{"formula": "diamond cubic Si", "case": "Sn-Ga pair (SnSi–GaSi), charge 0, spin 1/2, about C3v symmetry, nucleus: Si with 4 Si at 2.35 to 2.36 Å, 5.97 Å from the atom with the most spin, mean of 3 alike", "xc": "hybrid DFT (HSE06)", "remark": "probably depends on the cell's size; the isotropic part lacks core polarization", "weakest principal silicon-29 hyperfine coupling [MHz]": -3.40, "intermediate-magnitude principal value of the ²⁹Si hyperfine tensor [MHz]": -3.77, "²⁹Si principal hyperfine coupling constant of largest magnitude [MHz]": -17.3}